{"compound": "GaAs(100)-(2×2), ending in As dimers with one H each", "system": "surface As atom (bonded to 2 Ga and As; 0.2 Å below the adsorbate-free surface's top heavy atom) beside reacted SiMe3(NMe2) (turned into C5H16NSi (with H from the slab, with no bond to the surface)), coverage 0.78 × 10¹⁴ cm⁻²", "method": "PBEsol ΔSCF on r2SCAN+rVV10 geometries", "remark": "its lab check passed, but had no case like this; other products may be lower", "As 3d5/2 binding energy shift relative to the substrate peak [eV]": -0.23}